Simulation summary

crystal & symmetry & method & ΔH_f [eV per atom] \\
\hline
CsKRb2I2Br2 & I-4m2 & DFT (PBE) & -1.7 \\